First-principles data

[PET-OMat-S (machine-learned potential)] NiPtSi2Ta2 [No. 115] (remark: doubtful: the cell and its end members may not have kept one structure): energy of mixing from TaPtSi and TaNiSi in the F-43m structure = -7.532 meV/atom